Simulation summary

With r²SCAN+rVV10, we obtain for RuSiO5 (space group P4/nmm) a volume of 11 Å³ per atom.